Computed values

| formula | symmetry | system | method | result |
|---|---|---|---|---|
| lutetium fluoride LuF<sub>3</sub> | P-3c1, trigonal | (0001) surface, thickness t = 10.3 Å | GGA-PBEsol | E<sub>vac</sub> − E<sub>CBM</sub> 1.9 eV |
| titanium molybdenum nitride TiMo<sub>3</sub>N<sub>2</sub> | Imm2, orthorhombic | (010) surface, thickness t = 8.4 Å | GGA-PBEsol | density of states within about 0.2 eV of the Fermi energy 0.606 states/eV per atom |
| S3 Se1 Zn4 | P-43m, cubic | - | GGA-PBEsol | longitudinal wave speed c<sub>L</sub> in a polycrystal 5.138 km/s; polycrystalline shear wave velocity 2.709 km/s; elastic Debye temperature θ<sub>D</sub> 332.2 K |
| Co-Fe compound CoFe | R-3m, rhombohedral | (11-20) surface, thickness t = 8.9 Å | GGA-PBE | net magnetic moment μ 2.2 μB per atom |